{"formula": "Ti₂HgCl₄", "sg": "C2/m, #12", "case": "at 0.5 gigapascals", "xc": "r2SCAN+D3(BJ)", "calculated bandgap [eV]": 0.31}
{"formula": "Cu₂NiSiO₄", "sg": "P2/m, #10", "case": "uniaxial strain ∥ [001]: +1.6%, transverse dimensions constant", "xc": "LAK", "max. atomic spin moment ms [μ_B]": 1.650}
{"formula": "CsNaGe2F6", "sg": "Pm", "xc": "r²SCAN", "remark": "doubtful", "hole effective mass mh* harmonically averaged over directions [m₀]": 1.935}
{"formula": "TiAuIn", "sg": "F4̄3m, #216", "xc": "LDA", "effective mass of electrons [m₀]": 0.56}
{"formula": "HfMoCN", "sg": "Pmn2₁, #31", "xc": "PET-MAD-S 1.6 (machine-learned potential)", "average volume per atom [Å^3/atom]": 11.5}
{"formula": "LaNb2Ru3", "sg": "P4/mmm", "xc": "r2SCAN+SOC", "electronic DOS in a window of about ±0.2 eV centered on the Fermi energy [states/eV per atom]": 0.612}
{"formula": "TiRuGe", "sg": "P6₃/mmc, #194", "xc": "HSE06", "remark": "doubtful", "electronic DOS in a window of about ±0.2 eV centered on the Fermi energy [states/eV per atom]": 0.473}
{"formula": "TiMoS₃Se", "sg": "P3m1, #156", "case": "+2.25% axial strain in the [112̄0] direction", "xc": "rVV10", "remark": "without LO-TO splitting", "highest optical phonon frequency at Γ [cm⁻¹]": 393}
{"formula": "PdAg3", "sg": "I4/mmm", "xc": "MACE-MPA-0 (machine-learned potential)", "lowest optical-branch frequency at the BZ center (negative for an imaginary mode) [cm⁻¹]": 107.9}
{"formula": "greenockite (CdS)", "case": "shear strain of +0.75% between the [0001] and [11̄00] directions", "xc": "DSH", "calculated minimum direct energy gap [eV]": 2.582, "measured": "unstrained CdS (wurtzite, P63mc): band gap 2.5 eV"}
{"formula": "SrMgCdAs2O8", "sg": "R3", "xc": "r2SCAN+D3(BJ)", "formation energy [eV atom⁻¹]": -2.06}
{"formula": "MgMn₂Au₃", "sg": "P4/mmm, #123", "xc": "r²SCAN", "remark": "not the ground state; without LO-TO splitting", "highest optical phonon frequency at Γ [cm⁻¹]": 241}
{"formula": "Mg2SeTe", "sg": "P3m1", "xc": "HSE06", "average volume per atom [Å^3/atom]": 29.9}
{"formula": "WRh", "sg": "P4/mmm, #123", "xc": "r²SCAN", "average volume per atom [Å^3/atom]": 14.6}
{"formula": "Ba₂SrWO₆", "sg": "Fm3̄m, #225", "xc": "GW (G0W0 from PBEsol)", "calculated minimum direct energy gap [eV]": 4.402}
{"formula": "Al4P3As", "sg": "Amm2", "xc": "GFN1-xTB (tight binding)", "θD from the mean sound velocity [K]": 436.3}
{"formula": "In6P3AsSb2", "sg": "P3m1", "case": "-1% uniaxial strain along [1-100]", "xc": "r²SCAN", "mean strain normal to the load axis [%]": 0.298}
{"formula": "Ti4CN3", "sg": "P2/m", "xc": "BEEF-vdW", "formation energy [eV atom⁻¹]": -1.32}
{"formula": "Ti₂HgI₂Br₂", "sg": "C2/m, #12", "xc": "HSE06", "remark": "doubtful: it relaxed to a cell whose proportions differ from the given one's by over 8%", "calculated minimum direct energy gap [eV]": 0.507}
{"formula": "SrCuLaSe₃", "sg": "P2₁/m, #11", "xc": "revPBE0", "calculated bandgap [eV]": 2.22}
{"formula": "Pt2AuCu3", "sg": "P4/mmm", "xc": "LDA", "remark": "doubtful: the average over energy may be far from the value at the Fermi level itself, and can even change the other way", "electronic DOS in a window of about ±0.2 eV centered on the Fermi energy [states/eV per atom]": 0.394}
{"formula": "MgZn₂Sb₂", "sg": "P3̄m1, #164", "xc": "TM", "electronic DOS in a window of about ±0.2 eV centered on the Fermi energy [states/eV per atom]": 0.176}
{"formula": "CaAl₂Se₄", "sg": "I422, #97", "xc": "LDA", "average volume per atom [Å^3/atom]": 23.5}
{"formula": "GeSc2Te4", "sg": "R-3m", "case": "+1% biaxial strain in the (0001) plane", "xc": "LDA", "lowest optical-branch frequency at the BZ center (negative for an imaginary mode) [cm⁻¹]": 45.59}
{"formula": "Sn3TeSe5", "sg": "P3m1", "xc": "BEEF-vdW", "formation energy [eV atom⁻¹]": -0.28}
{"formula": "MnIrPtAu", "sg": "Pmmm, #47", "xc": "OFR2", "electronic DOS in a window of about ±0.4 eV centered on the Fermi energy [states/eV per atom]": 0.878, "max. atomic spin moment ms [μ_B]": 3.814}
{"formula": "CaMg3Se4", "sg": "Cm", "case": "-3.6% uniaxial strain along [010], other dimensions held", "xc": "r²SCAN", "remark": "without LO-TO splitting", "highest optical phonon frequency at Γ [cm⁻¹]": 318}
{"formula": "rock-salt GaN", "sg": "Fm3̄m, #225", "case": "+2% axial strain in the [001] direction", "xc": "PET-MAD-S 1.6 (machine-learned potential)", "strain-induced change in total energy [meV atom⁻¹]": 2.447, "σ (uniaxial, tension positive) [GPa]": 4.089}
{"formula": "NaMoCl₆", "sg": "R3̄, #148", "case": "+3% axial strain in the [0001] direction", "xc": "PBEsol", "lowest optical-branch frequency at the BZ center (negative for an imaginary mode) [cm⁻¹]": 52.59}
{"formula": "In₃Ga₂P₄Sb", "sg": "Cm, #8", "case": "shear strain of +0.75% between the [100] and [010] directions", "xc": "r²SCAN", "strain-induced change in total energy [meV atom⁻¹]": 0.130, "shear stress [GPa]": 0.221}
{"formula": "Ta₂O₅", "sg": "Cmmm, #65", "case": "shear strain of +1.5% between the [001] and [100] directions", "xc": "DSH", "calculated bandgap [eV]": 4.65, "measured": "unstrained Ta2O5 (phase not stated): band gap 4.2 eV (300 K)"}
{"formula": "PdAgCu", "sg": "P3m1", "xc": "PBEsol", "average volume per atom [Å^3/atom]": 14.2}